Q: What does r2SCAN give for orthorhombic CaVO3 (Pnma)?
A: The current spin polarization along the optimal direction is 0.0 %, the largest altermagnetic band splitting is 0.00 eV, the mean altermagnetic band splitting is 0.000 eV and the energy of the lowest non-altermagnetic order relative to the lowest altermagnetic order is -49.9 meV per magnetic atom.

Q: What does r2SCAN+U give for double perovskite OsCrCa2O6?
A: The V/N is 11 A^3/atom.

Task: estimate the r2SCAN+rVV10 result for Cs3W2Br9 (R3m).
Answer: total magnetic moment per atom 0.4 μB/atom

Task: estimate the r2SCAN result for O3-ScNaO2 (R-3m).
Answer: theoretical density 3.56 g/cm^3, decomposition energy ΔE_d (compound minus competing phases) -195 meV per atom and E_coh 5.81 eV/atom

Q: What does r2SCAN give for CrTaSrB6 (Imm2)?
A: The maximum local magnetic moment is 1.38 μ_B, the magnetic polarization J is 0.00 T, the modulus of the electron spin polarization P(E_F) is 0.0 % and the energy change from FM to the most stable non-FM ordering is -16.3 meV per magnetic atom.

Q: What does HSE06 give for Eu2SiN3H (Immm)?
A: The maximum local magnetic moment is 5.95 μ_B, the magnetic polarization J is 0.00 T and the energy change from FM to the most stable non-FM ordering is -2 meV per magnetic atom.

Task: estimate the r2SCAN result for IrFe2 (I4/mmm).
Answer: maximum local magnetic moment 3.13 μ_B, magnetic polarization J 2.08 T, modulus of the electron spin polarization P(E_F) 40 % and energy change from FM to the most stable non-FM ordering 60.6 meV per magnetic atom

Q: What does r2SCAN+U give for NiBa2TeO6 (R-3m)?
A: The total magnetic moment per atom is 0.0 μB/atom.

Task: estimate the r2SCAN result for Ni2YSi2 (I4/mmm).
Answer: bulk modulus K 146 GPa

Task: estimate the r2SCAN result for Al2NiCo2 (I4/mmm).
Answer: formation enthalpy -0.4 eV/atom

Q: What does r2SCAN give for Be2NiCo (P4/mmm)?
A: The V/N is 9 A^3/atom.

Task: estimate the r2SCAN+U result for Mn3Li2F12 (P312).
Answer: V/N 11 A^3/atom

Q: What does r2SCAN+rVV10 give for AlPt2NaO6 (C2/m)?
A: The shear modulus μ is 33 GPa and the Young's modulus (Y) is 86 GPa.

Task: estimate the r2SCAN result for LiRbCsI3 (Cmcm).
Answer: total magnetic moment per atom 0.0 μB/atom

Q: What does r2SCAN give for Mg5SrN4 (R3m)?
A: The theoretical density is 3.25 g/cm^3 and the E_coh is 3.76 eV/atom.

Q: What does HSEsol give for ZrSrN2 (R-3m)?
A: The calculated direct band gap is 1.59 eV, the theoretical density is 6.08 g/cm^3 and the decomposition energy ΔE_d (compound minus competing phases) is -100 meV per atom.

Task: estimate the r2SCAN result for AgCs2F (R-3m).
Answer: total magnetic moment per atom 0.0 μB/atom

Q: What does HSEsol give for Cu2Si2S5 (C2)?
A: The calculated direct band gap is 3.43 eV, the theoretical density is 3.45 g/cm^3 and the decomposition energy ΔE_d (compound minus competing phases) is 35 meV per atom.

Task: estimate the PBE result for YTa3Ir2B4 (Pmmm).
Answer: calculated band-gap energy 0.0 eV

Q: What does r2SCAN give for CuAgCs2O2 (Amm2)?
A: The formation enthalpy is -1.0 eV/atom.

Q: What does r2SCAN+rVV10 give for ordered TiI0.5Br1.5 (Pmn21)?
A: The maximum local magnetic moment is 1.52 μ_B, the magnetic polarization J is 0.00 T and the energy change from FM to the most stable non-FM ordering is -24 meV per magnetic atom.

Q: What does r2SCAN give for Bi2La3Sb (P-3m1)?
A: The theoretical density is 7.27 g/cm^3, the decomposition energy ΔE_d (compound minus competing phases) is 0 meV per atom, the E_coh is 4.54 eV/atom and the Fermi-level density of states is 0.067 per eV per atom.

Task: estimate the r2SCAN result for MnNiF8 (Imm2).
Answer: theoretical density 4.01 g/cm^3, decomposition energy ΔE_d (compound minus competing phases) 0 meV per atom and E_coh 3.56 eV/atom

Task: estimate the r2SCAN result for ThNaKF6 (P-3).
Answer: shear modulus μ 19.7 GPa and Young's modulus (Y) 52 GPa